Formula & Space group & System & Method & Remark & Result \\
\hline
RP Ba$_3$Zr$_2$O$_7$ & - & stress-free, space group I4/mmm, the ideal Ruddlesden-Popper cell's axes a ≤ b, single domain at 0 K and fixed strain & r2SCAN+rVV10 with PBEsol's Born charges and ε∞ & functionals give different space groups & minimum principal static relative permittivity 23.8; intermediate principal component of the diagonalized static dielectric tensor 42.2; static dielectric constant ε$_s$ (largest principal component) 42.3 \\
gas-phase reaction Ir(MeCp)(cod) → IrH(cod) + cyclo[C(CH2)CHCHCHCH] & - & cod: 1,5-cyclooctadiene & CCSD(T)//PBE0-D3(BJ) & the same calculation in ωB97M-V missed its lab check on main-group barriers; the saddle lies below the separated products & one-step enthalpy of activation, 298 K 321.8 kJ/mol \\
aqueous-phase scission of the gallium–antimony bond in Ga(OH)$_2$(H$_2$O)-SbH$_2$ (a molecular model for GaSb) by H$_3$PO$_4$ & - & 3 further explicit waters, etchant at 1 mol/L, a path on which the metal first binds the new group & LC-ωPBE-D3(BJ)/SMD//B3LYP-D4 & this method missed its lab check; the metal has fewer neighbors than in many solids, so may react far more easily than its film; the metal may hold too few waters; ωB97M-V's barriers on metals are below measured ones & Δ‡G at 25 °C (greatest increase from the reactants or any preceding local minimum) 75.5 kJ/mol; log10 of the reaction rate per bond in 1/s from the Eyring equation at 25 °C with 1 M etchant -0.4 \\
AsCu$_2$ & P4/nmm, tetragonal & - & r2SCAN + spin-orbit coupling & not checked against measurements & specific Sharvin conductance, (001) plane 0.610 ×10¹⁵ S/m²; specific Sharvin conductance, (100) plane 0.767 ×10¹⁵ S/m²; specific Sharvin conductance, (110) plane 0.763 ×10¹⁵ S/m²; specific Sharvin conductance, (101) plane 0.717 ×10¹⁵ S/m²; specific Sharvin conductance, (111) plane 0.740 ×10¹⁵ S/m²; mean ballistic G/A, averaged over all planes 0.718 ×10¹⁵ S/m² \\
Cl in the symmetric tilt Σ3(112)/[1-10] GB of fcc Cu & - & substituting for Cu 3.2 Å from the boundary plane, one solute atom per 0.63 nm² & r2SCAN & this method missed its lab check & solute segregation energy, referenced to a substitutional site in bulk Cu (negative values favour segregation) -0.41 eV \\
NiAl & Pm-3m & dissolved Li, rich limits set by the pure elements or spontaneous vacancies, ignoring other compounds & optB86b-vdW on r2SCAN geometries & the same calculation in r2SCAN missed its lab check; this route is in doubt & equilibrium activation energy Q for diffusion via Ni vacancies in the Ni-rich limit, measured from its lowest-energy site 4.86 eV; activation energy for Al-vacancy-mediated diffusion at equilibrium under Ni-rich conditions, referenced to the most stable site 2.71 eV; activation energy for Ni-vacancy-mediated diffusion at equilibrium under Al-rich conditions, referenced to the most stable site 2.50 eV; equilibrium activation energy Q for diffusion via Al vacancies in the Al-rich limit, measured from its lowest-energy site 4.61 eV \\
CCHC adsorbed on Al-terminated Al3Ta(110) & - & - & RPBE//rev-vdW-DF2 & the same calculation in rev-vdW-DF2 missed its lab check & formation energy referenced to gas-phase CH$_4$ and H$_2$ 5.32 eV \\
substitutional F_O in the O-enriched (+5.6 O/nm²) W(110)/m-HfO$_2$(010)/W(110) junction & - & 9.9 Å from the electrode's outer plane at interface 1, in the monoclinic HfO2, at a site bonded to 3 Hf, 9.4×10¹³ per cm² & HSE06 & one site in one model; not checked against measurements & E$_f$(E$_F$,electrode) relative to molecular F$_2$ and molecular O$_2$ 0.41 eV \\